Calculations on lithium niobate-type MgGeO3 with HSEsol yield a net magnetic moment of 0.00 μB per atom. Calculations on K3RbPO3N [P2_13] with r2SCAN meta-GGA yield a net magnetic moment of 0.00 μB per atom. Calculations on Co21Hf2B6 [Fm-3m] with r2SCAN meta-GGA yield a net magnetic moment of 0.95 μB per atom. With HSE06 hybrid DFT, we obtain for Ga4SeS3 [P-3m1] a net magnetic moment of 0.00 μB per atom. With r2SCAN meta-GGA, we obtain for Zr15Pd2Mg31O64 [P1] a net magnetic moment of 0.00 μB per atom. With r2SCAN meta-GGA, we obtain for TaAlKO3F3 [Ima2] a net magnetic moment of 0.00 μB per atom. Calculations on LaLuB2O6 [P21/c] with r2SCAN meta-GGA yield a net magnetic moment of 0.00 μB per atom. With DFT (PBEsol), we obtain for rock-salt SnSe [Fm-3m] a net magnetic moment of 0.00 μB per atom. With r2SCAN meta-GGA, we obtain for Mg2Sc2O5 [Pbam] a net magnetic moment of 0.00 μB per atom. Calculations on Ni13Ca3Sr [R3m] with r2SCAN meta-GGA (remark: the magnetic order is undecided) yield a net magnetic moment of 0.00 μB per atom. Calculations on Ga13In2SbO24 [P1] with r2SCANh yield a net magnetic moment of 0.00 μB per atom. With r2SCAN meta-GGA, we obtain for V2Gd2O2Se3 [P6_3/mmc] a net magnetic moment of 0.00 μB per atom. Calculations on scheelite-type MoPbO4 with r2SCAN+U yield a net magnetic moment of 0.00 μB per atom. Calculations on Fe2CaB4 [Immm] with r2SCAN meta-GGA (remark: the magnetic order is undecided) yield a net magnetic moment of 0.66 μB per atom. With r2SCAN+rVV10, we obtain for LaCuTe2 [P3m1] a net magnetic moment of 0.00 μB per atom. With r2SCAN+U, we obtain for Fe6Mn6Zn11O32 [C2/m] (remark: the magnetic order is undecided) a net magnetic moment of 0.18 μB per atom. With r2SCAN+rVV10, we obtain for LiCl·H2O [Cmcm] a net magnetic moment of 0.00 μB per atom. With HSE06 hybrid DFT, we obtain for V2O5 [Ama2] a net magnetic moment of 0.00 μB per atom. Calculations on α-quartz GeO2 [P3_221] with HSE06 hybrid DFT yield a net magnetic moment of 0.00 μB per atom. Calculations on Pt9OsNi8Co2 [I4/m] with r2SCAN meta-GGA yield a net magnetic moment of 0.80 μB per atom. With DFT (PBEsol), we obtain for TaTi2O2N [Amm2] a net magnetic moment of 0.00 μB per atom. Calculations on Sr3GdB3O9 [R-3] with HSE06 hybrid DFT (remark: the magnetic order is undecided) yield a net magnetic moment of 0.00 μB per atom. With r2SCAN+rVV10, we obtain for Re4V2Ta4O29 [C2] a net magnetic moment of 0.00 μB per atom. Calculations on Sc2MgO4 [P4_122] with HSEsol yield a net magnetic moment of 0.00 μB per atom. With r2SCAN meta-GGA, we obtain for HfGe [P2_1/m] a net magnetic moment of 0.00 μB per atom. Calculations on CaAgMo2O8 [P21] with r2SCAN+U yield a net magnetic moment of 0.00 μB per atom. With r2SCAN meta-GGA, we obtain for TaRbTeO6 [P4_122] a net magnetic moment of 0.00 μB per atom. With r2SCAN meta-GGA, we obtain for IrSi2 [P4/mbm] a net magnetic moment of 0.00 μB per atom. Calculations on VUTlO6 [P2_1/c] with r2SCAN meta-GGA yield a net magnetic moment of 0.00 μB per atom. Calculations on CdTi2N [P-3m1] with DFT (PBEsol) yield a net magnetic moment of 0.00 μB per atom. With r2SCAN meta-GGA, we obtain for RuGaSr2O6 [I4/m] a net magnetic moment of 0.00 μB per atom. With r2SCAN meta-GGA, we obtain for Zr6In2As3S6 [P6_3/m] a net magnetic moment of 0.00 μB per atom.